Simulation summary

Crystal & Space group & Method & Calculated VBM–CBM gap [eV] \\
\hline
Co$_2$NbSi$_4$Ta & #115 & r2SCAN meta-GGA & 0.0 \\